Simulation summary

Q: What does SevenNet-0+D3(BJ) (machine-learned potential) give for Zn2Cd4SeTe5 (space group Pmm2) (+2.4% biaxial strain in the (010) plane, other dimensions held)?
A: The E$_{strain}$ is 10.19 meV atom⁻¹ and the mean biaxial stress (tension positive) is 2.025 GPa.

Task: estimate the PBE result for orthorhombic SrPbZr$_{2}$O$_{6}$ (space group Pmm2, orthorhombic) (+0.8% biaxial strain in the (010) plane).
Answer: E$_{strain}$ 1.166 meV atom⁻¹ and mean biaxial stress (tension positive) 1.687 GPa

Q: What does PET-MAD-S 1.6 (machine-learned potential) give for orthorhombic Mo$_{4}$IrPt$_{3}$ (space group Pmm2, orthorhombic) (-1.5% biaxial strain in the (001) plane)?
A: The E$_{strain}$ is 11.60 meV atom⁻¹ and the mean biaxial stress (tension positive) is -8.506 GPa.

Q: What does PBE+D3(BJ) give for 2H-SnS$_{2}$ (space group P-3m1, trigonal) (+4.5% shear strain between [11-20] and [1-100])?
A: The E$_{strain}$ is 6.633 meV atom⁻¹ and the stress in shear is 2.101 GPa.